DFT results

YBiTe3 (R-3)
functional: r2SCAN+rVV10
G: 15 GPa
Young's modulus: 41 GPa

NaHf12Ru10Bi4 (P4/mmm, tetragonal)
functional: r2SCAN
G: 39 GPa
Young's modulus: 103 GPa

Hf4AsN4Te (P-3m1, trigonal)
functional: r2SCAN
G: 65 GPa
Young's modulus: 169 GPa

LaNdWO6 (I41cd, tetragonal)
functional: r2SCAN
G: 48 GPa
Young's modulus: 126 GPa

Li9Ti20N30 (C2, monoclinic)
functional: r2SCAN
G: 138 GPa
Young's modulus: 335 GPa

LiThB4C4 (P4/mnc, tetragonal)
functional: r2SCAN
G: 94 GPa
Young's modulus: 238 GPa

YOsB2 (Pnma, orthorhombic)
functional: r2SCAN
G: 136 GPa
Young's modulus: 338 GPa

tetragonal CsN3 (I4/mcm)
functional: r2SCAN
G: 6 GPa
Young's modulus: 17 GPa

Y5O4 (P63/mmc, hexagonal)
functional: r2SCAN
G: 37 GPa
Young's modulus: 95 GPa

La3NTe3 (Cmce, orthorhombic)
functional: r2SCAN+rVV10
G: 22 GPa
Young's modulus: 57 GPa

La4Cu2O (I4/mmm, tetragonal)
functional: r2SCAN+rVV10
G: 23 GPa
Young's modulus: 63 GPa

CsCu2ZnGe (P4/nmm)
functional: r2SCAN+rVV10
G: 14 GPa
Young's modulus: 35 GPa